Simulation summary

## P-3c1 Mg4Ta2O9(0001) on R-3m Bi2GeTe4(0001)
r2SCAN+rVV10 with HSE06 band edges results
VBO (Mg4Ta2O9 relative to Bi2GeTe4): -0.73 eV

## C2/m Y2Si2O7(110)/R-3m Ba2NF(0001) heterojunction
r2SCAN+rVV10 with HSE06 band edges results
VBO (Y2Si2O7 relative to Ba2NF): -3.99 eV
CBO (Y2Si2O7 relative to Ba2NF): 0.78 eV